Simulation summary

| Formula | Symmetry | Case | Theory | Maximum PM-phase persistent d-shell moment [μB] | max. d-shell μ_inst [μB] | Quasi-particle mass in units of the bare band mass |
|---|---|---|---|---|---|---|
| MgCuZn2Se4 | I-42m | +2% uniaxial strain along [100], other dimensions held | PBEsol+DMFT | 0.049 | 0.414 | 1.018 |